{"formula": "bare monoclinic ZrO2(-111)", "case": "Co atom (bonded to 5 C and Co; one of 2 alike) of intact adsorbed dicobalt hexacarbonyl tert-butylacetylene, coverage 0.75 per nm²", "xc": "r2SCAN ΔSCF on r2SCAN+rVV10 geometries", "remark": "not checked against measurements; at best metastable, as a reacted form is lower; less sure for a transition metal in a compound", "core-level Co 2p3/2 binding-energy shift (relative to Co bonded to 5 C and Co in gaseous CCTBA) [eV]": -1.38, "initial-state part of the Co 2p3/2 shift (relative to Co bonded to 5 C and Co in gaseous CCTBA) [eV]": -0.49, "final-state (screening) part of the Co 2p3/2 shift (relative to Co bonded to 5 C and Co in gaseous CCTBA) [eV]": -0.89}